surface reaction SiH2N(CH3)2_ads → SiHN(CH3)2_ads + H_ads on single-crystal Mo(110) by rev-vdW-DF2 (remark: not checked against measurements) -> surface reaction energy ΔE, each adsorbate in its own cell -0.31 eV
amorphous HfO2 with 6.7 OH per 100 Å² of surface, reaction O-H* + Hf(NMe2)4 → O-Hf(NMe2)3* + HNMe2 (Hf(NMe2)4 = tetrakis(dimethylamido)hafnium) at a full inhibitor layer of butylphosphonic acid (bound by BuPO3H2 + OH* → PC4H10O3* + H2O; 3.3 per nm²), surface cell area 1.19 nm², p = 10 Pa by transition-state theory on optB88-vdW//r2SCAN+rVV10 (remark: not checked against measurements; from a constrained structure, not a true saddle; one patch of a glass that a learned potential made; with estimated vibrations) -> log10 of net reaction events per site per second at 150 °C, disregarding competing reactions -22.9, log10 of net reaction events per site per second at 250 °C, disregarding competing reactions -19.9, log10 of net reaction events per site per second at 350 °C, disregarding competing reactions -17.8
a-SiO2 functionalized with OH at 4.1 groups/nm², Hf atom (in C7H11HfN; bonded to N and 5 C, and to 2 O of the surface) of the adsorbed product of the step O-H* + O-Hf(C5H5)(NMe2)2* → (O)2Hf(C5H5)(NMe2)* + HNMe2 (earlier: HfCp(NMe2)3 binds at O-H and loses NMe2 as HNMe2), θ = 0.69 nm⁻² by r2SCAN ΔSCF on r2SCAN+rVV10 geometries (remark: its lab check passed, but had no case like this; one small patch, and a learned potential made the glass; the surface is metastable, as it has a lower form; its calibration, in a metal, may not carry over; the product may have lower forms; less sure for a transition metal in a compound) -> EB(Hf 4f7/2) (adsorbate-free surface E_vac = 0, calibrated to one experimental line) 22.43 eV
Si(100)-(2×1), with one H on each dimer atom, band of the N-C stretch of CH2 bonded to C and N (mixed with the N-C stretch of CH3 bonded to N; skeletal bend at Si bonded to N and three Si; one mode per cell) at the reacting site after the step Si-H* + Hf(NEtMe)4 → Si-NEtMe* + HfH(NEtMe)3, 1.2 nm² cell by rev-vdW-DF2 (remark: not checked against measurements; the product may have lower forms) -> IR intensity per cell with the field normal to the surface 1.6 km/mol
Ru (Fm-3m), (110) cleavage, bulk interplanar distance at the cut d = 1.34 Å by RPBE on rescaled r2SCAN geometries (remark: not checked against measurements) -> work of cleavage into two relaxed (1×1) surfaces 5.13 J m⁻², unrelaxed work of separation (both surfaces combined) 5.58 J m⁻², σ_max of the rigid traction–separation curve (estimated at the r²SCAN peak position) 34.0 GPa
amorphous InGaZnO4, Ga atom (neighbours O at 1.88, 1.91 and 1.96 Å; H at 1.67 and 1.77 Å; nearest metal Zn at 3.04 Å; 1.67 Å from the defect) at an O vacancy holding two H (charge 0; as two H on metals; the missing O was bonded to 3 In and 1 Ga; nearest metals Ga at 1.7 Å, In at 2.1 Å, In at 2.3 Å, In at 2.6 Å and Zn at 3.4 Å) by r2SCAN ΔSCF (remark: not checked against measurements; a learned potential made the glass) -> core-electron binding energy shift ΔCEBE of Ga 2p from the Ga mean in the defect-free film 0.27 eV
CH3OH* → CH3* + OH* on Al/Sc-terminated Al3Sc(111) by RPBE//rev-vdW-DF2 -> forward barrier Ea,fwd, referenced to the adsorbed reactant 1.19 eV, ETS relative to the gas-phase reactant 0.78 eV
gas-phase dissociative ionization e⁻ + AlCl2(OiPr) → AlCl2 + OiPr⁺ (rearranged) + 2 e⁻ by r2SCAN-D4//ωB97X-D3(BJ) (remark: not checked against measurements) -> 0 K thermochemical limit for the reaction 10.31 eV
Co(C3H4N2)2(H2O)4²⁺ (aq), octahedral, quartet, ligand bound by 2 ring N, protonated at ring N ×2; ligand, in any protonation state: pyrazole by B3LYP-D4/C-PCM with no outer waters -> bond distance between the cobalt centre and the N donor in the ligand ring 2.081 Å, shortest Co–Ow bond distance 2.129 Å, largest Co–Ow bond distance 2.186 Å
Al(CH3)3(ads) on θ-CuAl2(001) (Al-term., 5.5 Cl/nm² preadsorbed), in-plane cell area 1.46 nm² by rev-vdW-DF2 (remark: the surface itself rearranges; the layer rearranges into a higher form than its reference, and a lower one may exist) -> net Bader charge of the adsorbate 0.06 e, adsorbate-induced work function change -0.46 eV, highest adsorbate normal-mode frequency (harmonic approximation) 3071 1/cm